Computed values

Within PBE+D3(BJ), titanium rhenium molybdenum sulfide (Ti₂ReMoS₈) [P3m1] (sheared by +6.75% between the [112̄0] and [11̄00] axes) (remark: doubtful) is found to have a DOS near E_F (about ±0.4 eV) of 0.337 states/eV per atom.

Within WC, indium silver oxide (InAgO) [Cmme] (under 9 GPa) is found to have a DOS near E_F (about ±0.4 eV) of 0.156 states/eV per atom.

VSiC₂ [P3m1] was studied in DFT (PBE), where its DOS near E_F (about ±0.4 eV) equals 0.508 states/eV per atom.

NbSeTe [P6̄m2] (ordering with P6̄m2 symmetry, 30% of pairs unlike) was studied in rVV10 (remark: doubtful), where its DOS near E_F (about ±0.4 eV) equals 0.818 states/eV per atom.

Within DFT (PBE), vanadium chromium oxide (VCr₂O₆) [Cmmm] is found to have a DOS near E_F (about ±0.4 eV) of 0.360 states/eV per atom, a spin polarisation in the vicinity of the Fermi level of 92.89 % and a maximum spin magnetic moment on a single atom of 2.202 μ_B.

Within PBE+D3(BJ), Co5SbO12 [C2/m] (+0.75% shear strain between [010] and [001]) is found to have a DOS near E_F (about ±0.4 eV) of 0.619 states/eV per atom, a spin polarisation in the vicinity of the Fermi level of -68.64 %, a maximum spin magnetic moment on a single atom of 0.679 μ_B, a strain-induced change in total energy of 0.020 meV/atom and a shear component of the stress tensor of 0.096 GPa.

TaNb₅As₂P₄ [Imm2] (+1% axial strain in the [001] direction) was studied in DFT (PBEsol), where its DOS near E_F (about ±0.4 eV) equals 0.270 states/eV per atom, its strain-induced change in total energy equals 0.904 meV/atom and its σ_uniaxial (tensile > 0) equals 1.996 GPa.

Within optB88-vdW, W2MoReS8 [P-6m2] (+4.5% shear strain between [1-100] and [11-20]) is found to have a DOS near E_F (about ±0.4 eV) of 0.273 states/eV per atom.

La₂MoAl₈ intermetallic [P4/mmm] was studied in DFT (PBE), where its DOS near E_F (about ±0.4 eV) equals 0.609 states/eV per atom.

HfSiCSn [P3m1] (cell parameters taken from GeSiCSn) was studied in DFT (PBEsol), where its DOS near E_F (about ±0.4 eV) equals 0.470 states/eV per atom.

Within vdW-DF-cx, SnGe [Pm] (+1.12% shear strain between [010] and [001]) is found to have a DOS near E_F (about ±0.4 eV) of 0.086 states/eV per atom, a strain-induced change in total energy of 0.307 meV/atom and a shear component of the stress tensor of 0.288 GPa.

V4Co3Ni5Sn4 [P-43m] was studied in DFT (r2SCAN) (remark: doubtful: the average over energy may be far from the value at the Fermi level itself, and can even change the other way), where its DOS near E_F (about ±0.4 eV) equals 0.860 states/eV per atom.